Calculated properties

Compound & Space group & System & Theory & Remark & Highest-frequency Γ mode without LO–TO splitting [cm⁻¹] \\
\hline
Be2Hg5Te7 & R3m & - & PET-OMat-S (machine-learned potential) & without LO-TO splitting & 476 \\
cubic TaIrCu4 & F-43m & - & PET-OMat-S (machine-learned potential) & without LO-TO splitting & 386 \\
GaCl & Cmcm & -0.8% uniaxial strain along [001] & optB88-vdW & doubtful: the pseudopotential, basis or grid may have caused an error; without LO-TO splitting & 307 \\
cubic ZrRuCoGa & F-43m & - & PBEsol & without LO-TO splitting & 228 \\
trigonal HfSnS4 & P3m1 & [1-100] axis strained uniaxially by +3% & PET-OMat-S+D3(BJ) (machine-learned potential) & without LO-TO splitting & 348 \\
PdAu2Sn4 & R-3m & +1% uniaxial strain along [0001] & r2SCAN & without LO-TO splitting & 165 \\
tetragonal NiCu4 & I4/m & -1.2% (001) biaxial strain & EAM (force field) & without LO-TO splitting & 250 \\
rhombohedral NaSc2BiO6 & R3 & - & PBEsol & without LO-TO splitting & 647 \\
tetragonal CuInSb & P4/nmm & - & PBEsol & without LO-TO splitting & 159 \\
hexagonal ZrGa2 & P6/mmm & - & HSE06 & without LO-TO splitting & 298 \\
orthorhombic SrCaRh4Sn4 & Cmmm & [001] axis strained uniaxially by +3% & HSE06 & without LO-TO splitting & 228 \\
orthorhombic magnesium ditantalate (MgTa2O6) & Amm2 & - & HISS & without LO-TO splitting & 1026 \\